Calculated properties

r²SCAN+rVV10 predicts that a top Al atom (originally bonded to 6 F) carrying 1 py (py = pyridine) on α-AlF3(01-12) at its sixfold site (1.92 nm² cell) (remark: a state may be metastable) has a Bader atomic charge of Al of 2.64 e, a Σq_Bader over the ligands of 0.08 e, an outward displacement of the Al atom of -0.04 Å, a minimum Al-surface bond length of 1.76 Å and a number of remaining Al–surface bonds of 5.